crystal; symmetry; case; method; remark; density of states within about 0.4 eV of the Fermi level [states/eV per atom]
SrZr2Pt2; #139; -; r²SCAN+D3(BJ)+SOC; -; 0.539
Hf5Fe2Au; I4/mcm; Nb substituting for Hf (14-fold site), 1 in 20; DFT (PBEsol); -; 0.978
Cu3Sn; P63/mmc; As substituting for Cu, 1 in 18; SOGGA; -; 0.286
BaY3Ru; #194; neutral missing Ru atom (v_Ru), simulation box of 30 atoms; DFT (PBEsol); -; 1.023
BaAu3Ga2; #191; substitutional In impurity at the Au site (In_Au), on 1 of 18 sublattice sites; hybrid DFT (HSE06); -; 0.370
TaNb3Mo4; #47; neutral missing Mo atom (v_Mo) (next to 4 Nb and 4 Ta), simulation box of 32 atoms; DFT (PBEsol); -; 0.778
MgLa2Y; P4mm; Hf substituting for Y, 1 in 8; DFT (PBEsol); -; 1.209
Ti2Zr2MoC5; #160; neutral Ti-on-Zr antisite (Ti_Zr) (site 1 of 2), simulation box of 40 atoms; AM05; -; 0.265
ZrTa2AlC2; #194; neutral missing Al atom (v_Al), simulation box of 48 atoms; DFT (PBEsol); doubtful: the average over energy may be far from the value at the Fermi level itself, and can even change the other way; 0.347
AuCu3Al2; #15; neutral Al-on-Cu antisite (Al_Cu) (next to 6 Al, 2 Au and 4 Cu), simulation box of 48 atoms; DFT (r2SCAN); -; 0.224
Ta2Nb2W7Mo; #156; substitutional Zr impurity at the Nb site (Zr_Nb) (14-fold site), on 1 of 6 sublattice sites; DFT (PBEsol); -; 0.517
Pt13Ag3; #38; -; DFT (r2SCAN); -; 1.145